Simulation summary

We ran HSE06 on Sc2SeTe2 [R-3m] (+2.25% shear strain between [1-100] and [11-20]) and found that its computed band gap is 0.71 eV.
We ran r2SCAN on CaZn2O3 [P63mc] and found that its computed band gap is 1.74 eV.
We ran vdW-DF2 on MnP-type PtGe [#62] ((100) biaxial strain, ε = +1.5%) and found that its computed band gap is 0.00 eV. In the lab, unstrained PtGe (B31, Pnma) shows a band gap of 0 eV (a metal, no gap).
When HgSbP [#8] (-0.8% [010] uniaxial strain) is calculated with r2SCAN+D3(BJ), the computed band gap is 0.00 eV.